Calculated properties

compound & theory & interface energy [J/m²] \\
\hline
Yb on InGaP2(001) & r2SCAN & -2.58 \\